Simulation summary

1. PtLaAsO6 in P312: DFT-r2SCAN volume 13.0 Å³ per atom